Relaxed structures from a DFT study of Ru substituting for Si at the (113) twin boundary in C54 TiSi2

They can include metastable forms and reference structures, such as a clean host or a free molecule. Learned potentials proposed many of the starting structures, and made any amorphous part.

A slab (96 Si and 48 Ti atoms), relaxed in r2SCAN with the first 20 atoms held:
144
Lattice="9.5151 0 0 3.6002 7.5218 0 0 0 40.75" pbc="T T F"
Si 5.832 3.123 18.405
Si 10.589 3.123 18.405
Si 4.633 6.003 18.535
Si 9.391 6.003 18.535
Ti 3.577 1.875 18.972
Ti 8.335 1.875 18.972
Si 1.158 0.936 19.682
Si 5.915 0.936 19.682
Ti 2.395 4.929 19.682
Ti 7.152 4.929 19.682
Si 4.847 6.037 20.796
Si 9.605 6.037 20.796
Si 2.337 2.722 20.983
Si 7.095 2.722 20.983
Si 7.171 7.128 21.169
Si 11.928 7.128 21.169
Ti 4.743 3.61 21.492
Ti 9.501 3.61 21.492
Ti 1.103 0.764 22.145
Ti 5.861 0.764 22.145
Si 8.321 1.373 6.553
Si 5.974 4.751 6.733
Si 10.752 4.717 6.785
Si 1.155 0.277 7.043
Si 5.967 0.27 7.046
Ti 8.384 3.821 7.303
Ti 3.633 3.857 7.371
Ti 7.216 6.801 7.78
Ti 11.965 6.736 7.899
Si 1.255 2.567 7.966
Si 6.056 2.61 7.999
Si 4.79 5.721 8.596
Si 9.526 5.716 8.595
Si 3.543 1.639 8.784
Si 8.346 1.566 8.93
Si 2.397 4.502 9.436
Si 7.167 4.472 9.402
Ti 1.201 0.477 9.675
Ti 5.97 0.488 9.667
Ti 4.803 3.361 10.204
Ti 9.574 3.351 10.212
Si 7.21 6.828 10.366
Si 11.966 6.816 10.428
Si 2.473 2.216 10.993
Si 7.187 2.229 11.034
Si 4.761 5.72 11.158
Si 9.519 5.727 11.155
Si 4.73 1.105 11.77
Si 9.502 1.111 11.789
Ti 7.16 4.589 11.947
Ti 2.404 4.572 11.972
Ti 5.987 7.481 12.54
Ti 10.74 7.488 12.553
Si 4.801 3.422 12.762
Si 9.562 3.428 12.766
Si 3.638 6.333 13.342
Si 8.397 6.333 13.334
Si 2.358 2.323 13.524
Si 7.121 2.326 13.537
Si 5.945 5.219 14.087
Si 10.699 5.226 14.094
Ti 4.768 1.167 14.313
Ti 9.524 1.167 14.318
Ti 3.586 4.078 14.917
Ti 8.347 4.081 14.92
Si 2.417 0.011 15.093
Si 7.174 0.013 15.099
Si 5.988 2.917 15.716
Si 10.749 2.916 15.714
Si 3.559 6.448 15.859
Si 8.315 6.45 15.856
Si 3.535 1.814 16.438
Si 8.293 1.817 16.44
Ti 5.987 5.264 16.627
Ti 10.744 5.263 16.63
Ti 1.187 0.714 17.244
Ti 5.943 0.715 17.244
Si 3.606 4.074 17.486
Si 8.362 4.075 17.487
Si 7.143 7.067 18.028
Si 11.9 7.068 18.028
Si 2.357 4.872 22.316
Si 7.117 4.874 22.313
Si 3.531 1.903 22.949
Si 8.291 1.9 22.943
Si 4.797 5.927 23.192
Si 9.56 5.927 23.194
Si 5.937 3.077 23.687
Si 10.695 3.077 23.694
Ti 7.149 7.058 23.848
Ti 11.906 7.056 23.85
Ti 3.538 4.165 24.491
Ti 8.295 4.168 24.485
Si 1.14 0.719 24.68
Si 5.889 0.722 24.677
Si 5.937 5.321 25.293
Si 10.688 5.32 25.31
Si 8.337 1.82 25.446
Si 3.591 1.815 25.462
Si 3.608 6.424 26.024
Si 8.362 6.436 26.025
Ti 5.944 2.956 26.232
Ti 10.708 2.952 26.247
Ti 2.358 0.066 26.827
Ti 7.113 0.061 26.811
Si 3.532 4.109 27.037
Si 8.307 4.117 27.018
Si 4.704 1.219 27.63
Si 9.478 1.191 27.58
Si 5.962 5.23 27.767
Si 10.76 5.222 27.804
Si 2.405 2.31 28.431
Si 7.167 2.31 28.361
Ti 3.586 6.364 28.574
Ti 8.348 6.38 28.571
Ti 4.767 3.465 29.162
Ti 9.519 3.472 29.155
Si 7.077 0.005 29.351
Si 5.961 7.504 29.385
Si 7.106 4.61 29.862
Si 9.535 1.098 30.046
Si 2.372 4.58 30.005
Si 4.822 1.095 30.192
Si 4.793 5.707 30.728
Si 9.588 5.714 30.712
Ti 7.166 2.243 30.915
Ti 2.455 2.217 31.052
Ti 7.18 6.85 31.513
Ti 11.911 6.857 31.454
Si 4.893 3.429 31.663
Si 9.545 3.364 31.694
Si 0.919 0.521 32.191
Si 7.363 4.477 32.236
Si 5.948 0.532 32.396
Si 2.295 4.567 32.591
Si 8.342 1.426 33.171
Ti 9.495 5.643 33.266
Ti 4.705 5.746 33.272
Si 2.763 0.616 33.532
Si 3.733 2.979 33.67
Ti 10.654 2.61 33.752
Ti 6.268 2.921 33.759
Si 11.737 6.543 34.077
Si 7.09 5.658 34.22

A slab (1 Ru, 95 Si and 48 Ti atoms), relaxed in r2SCAN with the first 20 atoms held:
144
Lattice="9.5151 0 0 3.6002 7.5218 0 0 0 40.75" pbc="T T F"
Si 5.832 3.123 18.405
Si 10.589 3.123 18.405
Si 4.633 6.003 18.535
Si 9.391 6.003 18.535
Ti 3.577 1.875 18.972
Ti 8.335 1.875 18.972
Si 1.158 0.936 19.682
Si 5.915 0.936 19.682
Ti 2.395 4.929 19.682
Ti 7.152 4.929 19.682
Si 4.847 6.037 20.796
Si 9.605 6.037 20.796
Si 2.337 2.722 20.983
Si 7.095 2.722 20.983
Si 7.171 7.128 21.169
Si 11.928 7.128 21.169
Ti 4.743 3.61 21.492
Ti 9.501 3.61 21.492
Ti 1.103 0.764 22.145
Ti 5.861 0.764 22.145
Si 6.098 4.726 6.397
Si 10.625 4.851 6.556
Si 4.739 1.287 6.736
Si 4.799 6.677 6.756
Ru 2.374 1.282 6.893
Si 7.176 1.265 6.857
Ti 8.334 3.804 7.265
Ti 3.646 3.886 7.272
Ti 11.998 6.707 7.842
Ti 7.204 6.708 7.875
Si 10.733 2.887 8.049
Si 5.944 2.962 8.043
Si 9.571 5.656 8.577
Si 4.904 5.518 8.818
Si 3.556 1.595 8.93
Si 8.414 1.571 8.892
Ti 1.209 0.456 9.541
Ti 5.942 0.509 9.477
Si 2.412 4.478 9.451
Si 7.199 4.51 9.454
Ti 9.551 3.389 10.218
Ti 4.799 3.387 10.252
Si 11.959 6.813 10.386
Si 7.199 6.864 10.414
Si 2.392 2.21 11.026
Si 7.173 2.204 10.981
Si 9.537 5.744 11.147
Si 4.752 5.736 11.246
Si 4.761 1.105 11.743
Si 9.509 1.092 11.744
Ti 2.409 4.582 11.984
Ti 7.175 4.578 11.98
Ti 10.759 7.482 12.543
Ti 6.004 7.493 12.565
Si 4.82 3.418 12.787
Si 9.576 3.415 12.768
Si 8.406 6.339 13.331
Si 3.623 6.34 13.365
Si 2.359 2.323 13.545
Si 7.117 2.317 13.522
Si 5.945 5.224 14.1
Si 10.694 5.223 14.098
Ti 4.767 1.166 14.301
Ti 9.522 1.169 14.3
Ti 3.587 4.082 14.921
Ti 8.343 4.079 14.908
Si 2.417 0.01 15.104
Si 7.172 0.012 15.093
Si 5.994 2.91 15.719
Si 10.746 2.914 15.723
Si 3.563 6.45 15.872
Si 8.319 6.449 15.856
Si 3.539 1.814 16.436
Si 8.298 1.811 16.436
Ti 5.988 5.262 16.632
Ti 10.745 5.264 16.632
Ti 1.19 0.714 17.247
Ti 5.946 0.712 17.244
Si 3.605 4.074 17.487
Si 8.364 4.074 17.483
Si 7.144 7.067 18.027
Si 11.899 7.069 18.03
Si 2.359 4.873 22.314
Si 7.117 4.873 22.314
Si 3.53 1.902 22.947
Si 8.288 1.902 22.947
Si 4.797 5.928 23.193
Si 9.555 5.928 23.193
Si 5.938 3.076 23.69
Si 10.695 3.076 23.69
Ti 7.149 7.059 23.85
Ti 11.906 7.059 23.85
Ti 3.537 4.166 24.487
Ti 8.294 4.167 24.487
Si 1.134 0.721 24.682
Si 5.892 0.722 24.682
Si 5.935 5.321 25.295
Si 10.693 5.321 25.295
Si 3.589 1.813 25.456
Si 8.347 1.813 25.456
Si 3.602 6.433 26.025
Si 8.359 6.433 26.025
Ti 5.944 2.954 26.239
Ti 10.702 2.954 26.239
Ti 2.353 0.063 26.827
Ti 7.11 0.063 26.827
Si 3.536 4.112 27.023
Si 8.294 4.112 27.023
Si 4.708 1.21 27.62
Si 9.465 1.21 27.62
Si 5.955 5.231 27.771
Si 10.713 5.231 27.771
Si 2.408 2.304 28.387
Si 7.165 2.304 28.387
Ti 3.583 6.379 28.567
Ti 8.341 6.379 28.567
Ti 4.76 3.461 29.155
Ti 9.517 3.461 29.155
Si 5.945 7.504 29.391
Si 10.703 7.504 29.391
Si 2.342 4.602 29.873
Si 7.1 4.602 29.873
Si 4.791 1.08 30.144
Si 9.549 1.08 30.144
Si 4.755 5.741 30.722
Si 9.513 5.741 30.722
Ti 2.424 2.242 30.959
Ti 7.181 2.242 30.959
Ti 7.083 6.907 31.614
Ti 11.84 6.907 31.614
Si 4.834 3.433 31.695
Si 9.591 3.433 31.695
Si 2.539 4.458 32.239
Si 7.297 4.459 32.239
Si 1.026 0.5 32.33
Si 5.784 0.501 32.33
Si 3.873 1.881 33.248
Si 8.63 1.881 33.248
Ti 4.717 5.643 33.245
Ti 9.475 5.643 33.245
Ti 1.469 2.776 33.714
Ti 6.226 2.777 33.714
Si 7.045 5.499 34.254
Si 11.803 5.496 34.255

A slab (1 Ru, 95 Si and 48 Ti atoms), relaxed in r2SCAN with the first 20 atoms held:
144
Lattice="9.5151 0 0 3.6002 7.5218 0 0 0 40.75" pbc="T T F"
Si 5.832 3.123 18.405
Si 10.589 3.123 18.405
Si 4.633 6.003 18.535
Si 9.391 6.003 18.535
Ti 3.577 1.875 18.972
Ti 8.335 1.875 18.972
Si 1.158 0.936 19.682
Si 5.915 0.936 19.682
Ti 2.395 4.929 19.682
Ti 7.152 4.929 19.682
Si 4.847 6.037 20.796
Si 9.605 6.037 20.796
Si 2.337 2.722 20.983
Si 7.095 2.722 20.983
Si 7.171 7.128 21.169
Si 11.928 7.128 21.169
Ti 4.743 3.61 21.492
Ti 9.501 3.61 21.492
Ti 1.103 0.764 22.145
Ti 5.861 0.764 22.145
Si 8.763 1.446 6.445
Si 3.233 1.434 6.509
Si 5.888 4.867 6.61
Si 10.837 4.706 6.787
Si 9.544 6.698 6.795
Si 1.254 0.122 7.006
Ti 3.631 3.828 7.262
Ti 8.397 3.973 7.255
Ru 10.681 2.467 7.714
Ti 7.211 6.735 7.841
Ti 11.999 6.758 7.827
Si 6.14 2.826 8.075
Si 4.802 5.657 8.614
Si 8.311 1.632 8.784
Si 3.488 1.614 8.867
Si 9.587 5.59 8.87
Si 2.351 4.406 9.352
Ti 5.959 0.512 9.534
Si 7.154 4.509 9.46
Ti 1.195 0.474 9.645
Ti 4.812 3.35 10.213
Ti 9.585 3.364 10.21
Si 7.2 6.845 10.399
Si 11.964 6.817 10.386
Si 2.43 2.213 11.03
Si 7.2 2.222 11.014
Si 4.761 5.72 11.153
Si 9.516 5.72 11.271
Si 4.767 1.097 11.745
Si 9.479 1.107 11.761
Ti 2.404 4.577 11.946
Ti 7.165 4.591 11.984
Ti 5.989 7.476 12.548
Ti 10.757 7.498 12.546
Si 4.805 3.424 12.762
Si 9.568 3.414 12.776
Si 3.634 6.333 13.333
Si 8.373 6.347 13.369
Si 2.357 2.318 13.533
Si 7.114 2.33 13.534
Si 5.93 5.223 14.101
Si 10.71 5.218 14.092
Ti 4.765 1.174 14.307
Ti 9.521 1.165 14.308
Ti 3.584 4.076 14.914
Ti 8.344 4.085 14.92
Si 2.416 0.01 15.097
Si 7.173 0.014 15.094
Si 5.989 2.915 15.723
Si 10.747 2.913 15.721
Si 3.558 6.449 15.856
Si 8.319 6.449 15.872
Si 3.534 1.814 16.438
Si 8.295 1.816 16.437
Ti 5.987 5.264 16.633
Ti 10.744 5.264 16.627
Ti 1.187 0.713 17.244
Ti 5.946 0.714 17.245
Si 3.604 4.073 17.486
Si 8.362 4.073 17.488
Si 7.141 7.069 18.032
Si 11.901 7.067 18.027
Si 2.36 4.873 22.313
Si 7.117 4.873 22.314
Si 3.531 1.902 22.947
Si 8.288 1.902 22.947
Si 4.798 5.929 23.193
Si 9.556 5.929 23.193
Si 5.938 3.076 23.69
Si 10.696 3.077 23.69
Ti 7.15 7.059 23.85
Ti 11.908 7.059 23.85
Ti 3.538 4.167 24.487
Ti 8.295 4.167 24.487
Si 1.136 0.722 24.682
Si 5.894 0.722 24.682
Si 5.937 5.322 25.295
Si 10.694 5.322 25.295
Si 3.591 1.814 25.456
Si 8.349 1.814 25.456
Si 3.603 6.434 26.025
Si 8.361 6.434 26.025
Ti 5.947 2.955 26.239
Ti 10.704 2.955 26.239
Ti 2.355 0.064 26.827
Ti 7.113 0.064 26.827
Si 3.539 4.113 27.023
Si 8.297 4.113 27.023
Si 4.711 1.211 27.621
Si 9.468 1.211 27.621
Si 5.958 5.233 27.771
Si 10.716 5.233 27.771
Si 2.411 2.306 28.387
Si 7.168 2.306 28.387
Ti 3.587 6.381 28.567
Ti 8.344 6.381 28.567
Ti 4.763 3.463 29.155
Ti 9.521 3.463 29.155
Si 5.949 7.505 29.391
Si 10.707 7.505 29.391
Si 2.346 4.604 29.873
Si 7.103 4.604 29.873
Si 4.796 1.082 30.145
Si 9.553 1.082 30.145
Si 4.759 5.742 30.722
Si 9.517 5.742 30.722
Ti 2.429 2.244 30.959
Ti 7.186 2.244 30.959
Ti 7.087 6.909 31.614
Ti 11.845 6.909 31.614
Si 4.838 3.434 31.696
Si 9.596 3.434 31.696
Si 2.543 4.461 32.239
Si 7.301 4.461 32.239
Si 1.031 0.502 32.331
Si 5.789 0.502 32.331
Si 3.879 1.882 33.248
Si 8.636 1.882 33.248
Ti 4.722 5.644 33.245
Ti 9.48 5.644 33.245
Ti 1.475 2.779 33.714
Ti 6.232 2.779 33.714
Si 7.05 5.503 34.254
Si 11.808 5.503 34.254

A slab (1 Ru, 95 Si and 48 Ti atoms), relaxed in r2SCAN with the first 20 atoms held:
144
Lattice="9.5151 0 0 3.6002 7.5218 0 0 0 40.75" pbc="T T F"
Si 5.832 3.123 18.405
Si 10.589 3.123 18.405
Si 4.633 6.003 18.535
Si 9.391 6.003 18.535
Ti 3.577 1.875 18.972
Ti 8.335 1.875 18.972
Si 1.158 0.936 19.682
Si 5.915 0.936 19.682
Ti 2.395 4.929 19.682
Ti 7.152 4.929 19.682
Si 4.847 6.037 20.796
Si 9.605 6.037 20.796
Si 2.337 2.722 20.983
Si 7.095 2.722 20.983
Si 7.171 7.128 21.169
Si 11.928 7.128 21.169
Ti 4.743 3.61 21.492
Ti 9.501 3.61 21.492
Ti 1.103 0.764 22.145
Ti 5.861 0.764 22.145
Si 3.443 1.42 6.502
Si 8.735 1.408 6.497
Si 6.019 4.748 6.759
Si 10.829 4.772 6.872
Si 1.294 0.203 7.031
Si 5.943 0.288 7.062
Ti 3.64 3.826 7.284
Ti 8.486 3.823 7.327
Ru 1.227 2.511 7.747
Ti 7.215 6.752 7.846
Ti 11.997 6.772 7.853
Si 6.019 2.596 7.952
Si 4.799 5.678 8.618
Si 9.547 5.772 8.607
Si 3.517 1.613 8.888
Si 8.358 1.603 8.871
Si 2.342 4.413 9.346
Si 7.179 4.483 9.413
Ti 1.216 0.478 9.663
Ti 5.974 0.518 9.665
Ti 4.826 3.341 10.205
Ti 9.589 3.365 10.204
Si 7.216 6.831 10.401
Si 11.976 6.818 10.403
Si 2.439 2.22 11.044
Si 7.217 2.235 11.041
Si 4.755 5.718 11.152
Si 9.52 5.74 11.153
Si 4.743 1.11 11.784
Si 9.493 1.106 11.773
Ti 2.393 4.584 11.936
Ti 7.161 4.59 11.961
Ti 5.987 7.476 12.549
Ti 10.75 7.493 12.544
Si 4.801 3.429 12.762
Si 9.559 3.427 12.767
Si 3.637 6.331 13.338
Si 8.402 6.334 13.34
Si 2.361 2.323 13.539
Si 7.117 2.329 13.54
Si 5.942 5.223 14.094
Si 10.706 5.223 14.087
Ti 4.767 1.17 14.316
Ti 9.525 1.169 14.315
Ti 3.588 4.08 14.918
Ti 8.347 4.083 14.918
Si 2.419 0.01 15.098
Si 7.177 0.013 15.096
Si 5.988 2.917 15.723
Si 10.746 2.918 15.722
Si 3.558 6.45 15.857
Si 8.316 6.45 15.859
Si 3.533 1.817 16.439
Si 8.294 1.816 16.439
Ti 5.986 5.264 16.63
Ti 10.745 5.266 16.626
Ti 1.187 0.714 17.244
Ti 5.944 0.714 17.244
Si 3.604 4.074 17.488
Si 8.362 4.074 17.487
Si 7.144 7.067 18.028
Si 11.9 7.067 18.03
Si 2.36 4.874 22.314
Si 7.117 4.873 22.313
Si 3.531 1.903 22.947
Si 8.288 1.903 22.947
Si 4.798 5.929 23.192
Si 9.556 5.929 23.192
Si 5.938 3.077 23.69
Si 10.696 3.077 23.69
Ti 7.15 7.059 23.85
Ti 11.907 7.059 23.85
Ti 3.537 4.167 24.488
Ti 8.295 4.167 24.487
Si 1.136 0.722 24.681
Si 5.893 0.722 24.681
Si 5.936 5.322 25.295
Si 10.694 5.322 25.295
Si 3.591 1.814 25.456
Si 8.348 1.814 25.456
Si 3.603 6.434 26.025
Si 8.36 6.434 26.025
Ti 5.946 2.955 26.239
Ti 10.703 2.955 26.239
Ti 2.354 0.064 26.827
Ti 7.112 0.064 26.827
Si 3.538 4.114 27.023
Si 8.296 4.114 27.023
Si 4.71 1.211 27.62
Si 9.467 1.211 27.62
Si 5.957 5.233 27.771
Si 10.715 5.233 27.771
Si 2.41 2.306 28.387
Si 7.167 2.306 28.387
Ti 3.585 6.381 28.567
Ti 8.343 6.381 28.567
Ti 4.762 3.463 29.155
Ti 9.52 3.463 29.155
Si 5.948 7.506 29.391
Si 10.705 7.506 29.391
Si 2.345 4.604 29.873
Si 7.102 4.604 29.873
Si 4.794 1.082 30.144
Si 9.551 1.082 30.144
Si 4.758 5.743 30.722
Si 9.515 5.743 30.722
Ti 2.427 2.244 30.959
Ti 7.184 2.244 30.959
Ti 7.086 6.909 31.614
Ti 11.843 6.909 31.614
Si 4.836 3.434 31.695
Si 9.594 3.434 31.695
Si 2.541 4.461 32.239
Si 7.299 4.461 32.239
Si 1.03 0.503 32.331
Si 5.787 0.503 32.331
Si 3.876 1.882 33.248
Si 8.633 1.882 33.248
Ti 4.72 5.645 33.245
Ti 9.478 5.645 33.245
Ti 1.472 2.78 33.714
Ti 6.229 2.78 33.714
Si 7.048 5.505 34.253
Si 11.806 5.505 34.253

A slab (1 Ru, 95 Si and 48 Ti atoms), relaxed in r2SCAN with the first 20 atoms held:
144
Lattice="9.5151 0 0 3.6002 7.5218 0 0 0 40.75" pbc="T T F"
Si 5.832 3.123 18.405
Si 10.589 3.123 18.405
Si 4.633 6.003 18.535
Si 9.391 6.003 18.535
Ti 3.577 1.875 18.972
Ti 8.335 1.875 18.972
Si 1.158 0.936 19.682
Si 5.915 0.936 19.682
Ti 2.395 4.929 19.682
Ti 7.152 4.929 19.682
Si 4.847 6.037 20.796
Si 9.605 6.037 20.796
Si 2.337 2.722 20.983
Si 7.095 2.722 20.983
Si 7.171 7.128 21.169
Si 11.928 7.128 21.169
Ti 4.743 3.61 21.492
Ti 9.501 3.61 21.492
Ti 1.103 0.764 22.145
Ti 5.861 0.764 22.145
Si 5.964 4.698 6.382
Si 10.602 4.866 6.55
Si 4.73 6.689 6.835
Si 9.455 7.04 6.798
Si 7.279 1.462 6.865
Ti 8.307 3.897 7.255
Ti 3.545 4.068 7.278
Ti 7.158 6.698 7.857
Ti 11.916 6.713 7.862
Si 5.79 2.876 8.005
Si 1.375 2.834 8.119
Si 3.559 1.649 8.681
Si 9.525 5.572 8.711
Si 8.488 1.561 8.866
Si 4.871 5.538 8.861
Si 7.117 4.454 9.419
Ti 5.951 0.501 9.485
Si 2.382 4.536 9.483
Ti 1.236 0.455 9.567
Ti 9.561 3.378 10.225
Ti 4.783 3.376 10.252
Si 7.225 6.825 10.387
Si 11.952 6.849 10.407
Si 2.458 2.215 10.979
Si 7.181 2.203 10.978
Si 9.523 5.746 11.199
Si 4.749 5.728 11.263
Si 4.757 1.1 11.722
Si 9.53 1.098 11.745
Ti 2.402 4.586 11.993
Ti 7.171 4.583 11.964
Ti 6.006 7.496 12.544
Ti 10.758 7.49 12.555
Si 4.812 3.414 12.786
Si 9.576 3.417 12.774
Si 8.391 6.337 13.345
Si 3.619 6.342 13.371
Si 2.359 2.328 13.524
Si 7.119 2.325 13.516
Si 5.946 5.222 14.098
Si 10.691 5.226 14.106
Ti 4.769 1.166 14.295
Ti 9.522 1.171 14.302
Ti 3.586 4.084 14.921
Ti 8.343 4.08 14.915
Si 2.415 0.015 15.093
Si 7.173 0.014 15.098
Si 5.993 2.911 15.719
Si 10.752 2.913 15.718
Si 8.321 6.45 15.861
Si 3.564 6.45 15.875
Si 3.54 1.815 16.434
Si 8.298 1.816 16.436
Ti 5.989 5.263 16.631
Ti 10.746 5.264 16.634
Ti 1.192 0.715 17.244
Ti 5.947 0.714 17.245
Si 3.606 4.073 17.488
Si 8.363 4.074 17.486
Si 7.143 7.068 18.028
Si 11.9 7.069 18.032
Si 2.358 4.873 22.314
Si 7.117 4.873 22.313
Si 3.531 1.902 22.945
Si 8.288 1.901 22.947
Si 4.797 5.929 23.192
Si 9.557 5.928 23.195
Si 5.937 3.076 23.688
Si 10.694 3.079 23.691
Ti 7.15 7.059 23.85
Ti 11.907 7.058 23.852
Ti 3.535 4.168 24.487
Ti 8.295 4.167 24.488
Si 1.135 0.723 24.679
Si 5.894 0.723 24.682
Si 5.936 5.32 25.288
Si 10.691 5.323 25.304
Si 3.589 1.82 25.452
Si 8.349 1.813 25.459
Si 3.605 6.437 26.029
Si 8.364 6.435 26.024
Ti 5.948 2.958 26.234
Ti 10.702 2.956 26.241
Ti 2.356 0.07 26.814
Ti 7.113 0.061 26.83
Si 3.535 4.116 27.022
Si 8.302 4.113 27.027
Si 4.709 1.214 27.611
Si 9.47 1.21 27.636
Si 5.953 5.237 27.756
Si 10.732 5.229 27.792
Si 2.412 2.313 28.401
Si 7.173 2.304 28.375
Ti 3.584 6.371 28.581
Ti 8.351 6.381 28.562
Ti 4.762 3.47 29.143
Ti 9.529 3.455 29.167
Si 2.31 0.009 29.346
Si 10.723 7.52 29.399
Si 7.098 4.58 29.831
Si 2.37 4.578 29.92
Si 4.839 1.099 30.123
Si 9.596 1.073 30.183
Si 4.771 5.715 30.734
Si 9.559 5.747 30.713
Ti 7.164 2.239 30.947
Ti 2.427 2.21 31.003
Ti 7.139 6.883 31.442
Si 4.871 3.425 31.643
Ti 11.886 6.897 31.621
Si 9.524 3.39 31.706
Si 7.312 4.491 32.209
Si 2.364 4.451 32.327
Si 5.705 0.62 32.441
Si 1.011 0.523 32.542
Si 8.463 1.74 33.177
Ti 9.473 5.712 33.234
Ti 4.739 5.566 33.278
Ru 3.205 0.372 33.5
Si 3.722 2.755 33.656
Ti 10.714 2.796 33.809
Ti 6.241 3.025 33.808
Si 11.804 5.781 34.23
Si 7.08 5.564 34.322

A slab (96 Si and 48 Ti atoms), relaxed in r2SCAN with the first 20 atoms held:
144
Lattice="9.5151 0 0 3.6002 7.5218 0 0 0 40.75" pbc="T T F"
Si 5.832 3.123 18.405
Si 10.589 3.123 18.405
Si 4.633 6.003 18.535
Si 9.391 6.003 18.535
Ti 3.577 1.875 18.972
Ti 8.335 1.875 18.972
Si 1.158 0.936 19.682
Si 5.915 0.936 19.682
Ti 2.395 4.929 19.682
Ti 7.152 4.929 19.682
Si 4.847 6.037 20.796
Si 9.605 6.037 20.796
Si 2.337 2.722 20.983
Si 7.095 2.722 20.983
Si 7.171 7.128 21.169
Si 11.928 7.128 21.169
Ti 4.743 3.61 21.492
Ti 9.501 3.61 21.492
Ti 1.103 0.764 22.145
Ti 5.861 0.764 22.145
Si 5.965 4.7 6.381
Si 10.603 4.867 6.55
Si 4.73 6.691 6.835
Si 9.455 7.04 6.797
Si 7.279 1.463 6.867
Ti 8.307 3.899 7.254
Ti 3.546 4.069 7.278
Ti 7.158 6.699 7.857
Ti 11.916 6.713 7.862
Si 5.79 2.877 8.005
Si 1.375 2.835 8.118
Si 3.56 1.649 8.68
Si 9.526 5.572 8.712
Si 8.489 1.561 8.866
Si 4.871 5.538 8.861
Si 7.118 4.454 9.419
Ti 5.952 0.502 9.485
Si 2.382 4.536 9.483
Ti 1.236 0.455 9.566
Ti 9.561 3.378 10.225
Ti 4.783 3.377 10.252
Si 7.226 6.825 10.387
Si 11.953 6.85 10.407
Si 2.459 2.215 10.979
Si 7.181 2.204 10.978
Si 9.524 5.747 11.198
Si 4.75 5.729 11.263
Si 4.758 1.1 11.722
Si 9.531 1.098 11.745
Ti 2.402 4.586 11.993
Ti 7.172 4.583 11.964
Ti 6.007 7.496 12.544
Ti 10.759 7.491 12.555
Si 4.812 3.414 12.786
Si 9.576 3.418 12.774
Si 8.391 6.338 13.345
Si 3.62 6.342 13.371
Si 2.36 2.328 13.524
Si 7.119 2.325 13.516
Si 5.946 5.222 14.097
Si 10.691 5.226 14.106
Ti 4.769 1.167 14.295
Ti 9.522 1.172 14.302
Ti 3.586 4.084 14.921
Ti 8.343 4.08 14.915
Si 2.415 0.015 15.093
Si 7.173 0.015 15.097
Si 5.993 2.911 15.719
Si 10.753 2.913 15.719
Si 3.565 6.45 15.875
Si 8.321 6.45 15.861
Si 3.54 1.815 16.433
Si 8.299 1.816 16.436
Ti 5.989 5.263 16.631
Ti 10.746 5.264 16.634
Ti 1.192 0.715 17.245
Ti 5.947 0.714 17.244
Si 3.606 4.073 17.488
Si 8.363 4.074 17.486
Si 7.143 7.069 18.028
Si 11.9 7.069 18.032
Si 2.357 4.872 22.316
Si 7.116 4.874 22.312
Si 3.531 1.903 22.949
Si 8.291 1.9 22.943
Si 4.797 5.927 23.192
Si 9.56 5.927 23.194
Si 5.937 3.077 23.687
Si 10.695 3.077 23.694
Ti 7.149 7.058 23.848
Ti 11.906 7.057 23.85
Ti 3.538 4.165 24.49
Ti 8.295 4.169 24.485
Si 1.14 0.72 24.681
Si 5.888 0.723 24.678
Si 5.936 5.322 25.294
Si 10.688 5.321 25.31
Si 8.337 1.821 25.446
Si 3.591 1.816 25.462
Si 3.607 6.425 26.024
Si 8.362 6.437 26.025
Ti 5.943 2.957 26.232
Ti 10.708 2.953 26.248
Ti 2.358 0.068 26.827
Ti 7.112 0.062 26.811
Si 3.531 4.11 27.037
Si 8.307 4.118 27.018
Si 4.704 1.22 27.631
Si 9.477 1.193 27.581
Si 5.962 5.231 27.766
Si 10.761 5.223 27.804
Si 2.405 2.311 28.431
Si 7.168 2.311 28.361
Ti 3.586 6.365 28.574
Ti 8.348 6.381 28.571
Ti 4.767 3.467 29.162
Ti 9.519 3.474 29.156
Si 7.077 0.006 29.351
Si 5.961 7.506 29.385
Si 7.107 4.611 29.862
Si 9.536 1.099 30.047
Si 2.372 4.583 30.006
Si 4.823 1.097 30.192
Si 4.793 5.709 30.728
Si 9.588 5.716 30.713
Ti 7.167 2.245 30.915
Ti 2.456 2.219 31.052
Ti 7.18 6.852 31.512
Ti 11.911 6.859 31.454
Si 4.893 3.43 31.662
Si 9.544 3.367 31.695
Si 0.92 0.522 32.193
Si 7.362 4.48 32.236
Si 5.95 0.533 32.395
Si 2.297 4.57 32.591
Si 8.344 1.428 33.171
Ti 9.495 5.645 33.267
Ti 4.708 5.745 33.273
Si 2.765 0.616 33.533
Si 3.734 2.98 33.67
Ti 10.657 2.612 33.752
Ti 6.27 2.923 33.757
Si 11.737 6.546 34.075
Si 7.092 5.658 34.222
